Computed values

hybrid DFT (HSE06) gives monoclinic BeCu$_{2}$SiTeSe$_{3}$ (Cm) a calculated band gap of 1.22 eV.